* AgAlTeSe in I2_12_12_1, vacant silver site: HSE (0/-1) defect level above the top of the valence band 0.10 eV, (0/-1) defect level below the bottom of the conduction band 1.97 eV
* Zn8Se7S in F-43m, vacant sulfur site: r²SCAN with HSE06 band edges (+2/0) defect level above the top of the valence band 1.43 eV, (+2/0) defect level below the bottom of the conduction band 1.04 eV
* Si(CN2)2 in Pn-3m, (100) surface, ending in half a plane of Si over 2 N: r²SCAN directionally averaged tensile surface stress -0.1 N/m
* ZnSe, substitutional chlorine on the selenium site complexed with substitutional chlorine on the selenium site: HSE (remark: the host may rearrange around Cl_Se–Cl_Se(0)) μ_spin(q = 0) 0 μB
* Sr3WN4 in Pmn2_1, tungsten self-interstitial: r²SCAN with HSE06 band edges (remark: further charges may be stable) (+4/+2) defect level above the top of the valence band 0.84 eV, (+4/+2) defect level below the bottom of the conduction band 2.29 eV, (+2/+1) defect level above the top of the valence band 1.85 eV, (+2/+1) defect level below the bottom of the conduction band 1.28 eV, (+1/0) defect level above the top of the valence band 2.38 eV, (+1/0) defect level below the bottom of the conduction band 0.75 eV
* cubic spinel CuIn5S8, (100) slab, top layer half a layer of Cu, then 2 S: r²SCAN mean E_surf 0.31 J m⁻², mean tensile surface stress averaged over in-plane directions 0.9 N/m
* KNaPrNbO5 in P4/nmm, (101) slab, top layer Na, then 2 O: r²SCAN γ_surf 0.66 J m⁻²
* AgMg2InSe4 in Cm, substitutional zinc on the indium site, Δμ at the growth limit of lowest defect ΔH_f: r²SCAN+rVV10 with HSE06 band edges (remark: further charges may be stable) formation energy E_f of the defect with charge 0 for a Fermi level at the top of the valence band 0.55 eV, formation energy E_f of the defect with charge -1 for a Fermi level at the top of the valence band 0.97 eV
* ZnS, Co migration by the interstitial mechanism, zinc-blende, charge +2, unpaired electrons: 3: HSE (remark: this method missed its lab check) 3D migration barrier 0.72 eV
* BiSb3O9 in P2_1/m, substitutional nitrogen on the oxygen site, 4f (0.27, 0.54, 0.47), μ_i fixed by equilibrium with the decomposition products: r²SCAN with HSE06 band edges formation energy E_f of the defect with charge +3 for a Fermi level at the top of the valence band 2.10 eV, formation energy E_f of the defect with charge +2 for a Fermi level at the top of the valence band 3.49 eV, formation energy E_f of the defect with charge 0 for a Fermi level at the top of the valence band 4.88 eV, formation energy E_f of the defect with charge -1 for a Fermi level at the top of the valence band 5.99 eV
* monoclinic Ga2S3 in Cc, Cr on Ga's site, site 4a at 0.16 0.4 0.49, in the growth that favours it most: r²SCAN with HSE06 band edges formation energy E_f of the defect with charge +1 for a Fermi level at the top of the valence band 0.92 eV, formation energy E_f of the defect with charge 0 for a Fermi level at the top of the valence band 1.55 eV, formation energy E_f of the defect with charge -1 for a Fermi level at the top of the valence band 3.20 eV, formation energy E_f of the defect with charge -2 for a Fermi level at the top of the valence band 6.01 eV, formation energy E_f of the defect with charge -3 for a Fermi level at the top of the valence band 9.60 eV
* cubic Fe3O4: r²SCAN O magnetic moment 0.07 μB
* ordered zinc-blende SiGe, vanadium diffusing interstitially, 2+ charge state, unpaired electrons: 3: r²SCAN 3D migration barrier 1.45 eV
* Ho2Cu(SO4)2(TeO3)2 in P-1, (010) slab, top layer O, then O and Te, from the bulk band edges: r²SCAN (remark: 4f levels left out) conduction band minimum below the vacuum level 5.18 eV
* Mg3BN3 in P63/mmc, Mg vacancy, site 4f at 1/3 2/3 0.12: r²SCAN with HSE06 band edges (0/-1) defect level above the top of the valence band 0.39 eV, (0/-1) defect level below the bottom of the conduction band 2.14 eV, (-1/-2) defect level above the top of the valence band 1.69 eV, (-1/-2) defect level below the bottom of the conduction band 0.84 eV
* MgAl2TiO6 in R3, substitutional beryllium on the aluminum site, Wyck. 3a, frac. coords. 0 0 0.21, most defect-favoring growth limit: r²SCAN with HSE06 band edges defect formation energy at mid-gap 1.02 eV